| Formula | Symmetry | Functional | Result |
|---|---|---|---|
| K2PuZrTe4 | P2/m | r²SCAN+rVV10 | Fermi-level DOS projected onto Pu 6d orbitals (per eV per Pu atom) 0.20; Fermi-level DOS projected onto Pu 5f orbitals (per eV per Pu atom) 2.06; Fermi-level DOS projected onto Zr 4d orbitals (per eV per Zr atom) 1.05; Fermi-level DOS projected onto Te 5s orbitals (per eV per Te atom) 0.004; Fermi-level DOS projected onto Te 5p orbitals (per eV per Te atom) 0.073 |
| Al11CoLa | C2/m, #12 | DFT (r2SCAN) | Fermi-level DOS projected onto La 5d orbitals (per eV per La atom) 0.55; Fermi-level DOS projected onto La 4f orbitals (per eV per La atom) 0.17; Fermi-level DOS projected onto Co 3d orbitals (per eV per Co atom) 0.80; Fermi-level DOS projected onto Al 3p orbitals (per eV per Al atom) 0.22 |
| YZr2Rh2 | I4/mmm | DFT (r2SCAN) | Fermi-level DOS projected onto Y 4d orbitals (per eV per Y atom) 0.86; Fermi-level DOS projected onto Zr 4d orbitals (per eV per Zr atom) 0.83; Fermi-level DOS projected onto Rh 4d orbitals (per eV per Rh atom) 0.20 |
| Al7Pd2Y3 | R-3m, #166 | DFT (r2SCAN) | Fermi-level DOS projected onto Y 4d orbitals (per eV per Y atom) 0.83; Fermi-level DOS projected onto Pd 4d orbitals (per eV per Pd atom) 0.15; Fermi-level DOS projected onto Al 3p orbitals (per eV per Al atom) 0.28 |
| AgBa | Pnma, #62 | DFT (r2SCAN) | Fermi-level DOS projected onto Ba 5d orbitals (per eV per Ba atom) 0.87; Fermi-level DOS projected onto Ag 4d orbitals (per eV per Ag atom) 0.025 |
| NiMg11La | C2/m, #12 | DFT (r2SCAN) | Fermi-level DOS projected onto La 5d orbitals (per eV per La atom) 1.59; Fermi-level DOS projected onto La 4f orbitals (per eV per La atom) 0.094; Fermi-level DOS projected onto Ni 3d orbitals (per eV per Ni atom) 0.71 |
| Zn6AuTi2 | Cmmm, #65 | DFT (r2SCAN) | Fermi-level DOS projected onto Ti 3d orbitals (per eV per Ti atom) 1.47; Fermi-level DOS projected onto Au 5d orbitals (per eV per Au atom) 0.073; Fermi-level DOS projected onto Zn 3d orbitals (per eV per Zn atom) 0.011 |
| Y2Ir3PdGe4 | P-4m2 | DFT (r2SCAN) | Fermi-level DOS projected onto Y 4d orbitals (per eV per Y atom) 0.55; Fermi-level DOS projected onto Ir 5d orbitals (per eV per Ir atom) 0.45; Fermi-level DOS projected onto Pd 4d orbitals (per eV per Pd atom) 0.36; Fermi-level DOS projected onto Ge 4s orbitals (per eV per Ge atom) 0.023; Fermi-level DOS projected onto Ge 4p orbitals (per eV per Ge atom) 0.29 |
| ZnPtCoTi | F-43m, #216 | DFT (r2SCAN) | Fermi-level DOS projected onto Ti 3d orbitals (per eV per Ti atom) 0.60; Fermi-level DOS projected onto Co 3d orbitals (per eV per Co atom) 0.22; Fermi-level DOS projected onto Pt 5d orbitals (per eV per Pt atom) 0.14; Fermi-level DOS projected onto Zn 3d orbitals (per eV per Zn atom) 0.009 |
| CaCo3Ge2 | P6/mmm | DFT (r2SCAN) | Fermi-level DOS projected onto Ca 3d orbitals (per eV per Ca atom) 0.18; Fermi-level DOS projected onto Co 3d orbitals (per eV per Co atom) 0.59; Fermi-level DOS projected onto Ge 4s orbitals (per eV per Ge atom) 0.021; Fermi-level DOS projected onto Ge 4p orbitals (per eV per Ge atom) 0.15 |
| Au2MgSc | Fm-3m, #225 | DFT (r2SCAN) | Fermi-level DOS projected onto Sc 3d orbitals (per eV per Sc atom) 0.94; Fermi-level DOS projected onto Au 5d orbitals (per eV per Au atom) 0.075 |
| Ag3FeCl2F6 | C2/m | r²SCAN+U | Fermi-level DOS projected onto Ag 4d orbitals (per eV per Ag atom) 0.39; Fermi-level DOS projected onto Fe 3d orbitals (per eV per Fe atom) 0.018; Fermi-level DOS projected onto Cl 3p orbitals (per eV per Cl atom) 0.34; Fermi-level DOS projected onto F 2p orbitals (per eV per F atom) 0.072 |